Q: What does SevenNet-0 (machine-learned potential) give for rhombohedral Pd₃Cu₂In₂ [R3̄m] (-0.5% biaxial strain parallel to (0001))?
A: The energy relative to the unstrained structure is 0.568 meV atom⁻¹ and the average in-plane stress (tensile positive) is -1.103 GPa.

Q: What does DFT-r2SCAN give for orthorhombic Ta₃WCN₂ [Imm2]?
A: The cell volume per atom is 11.7 Å^3/atom.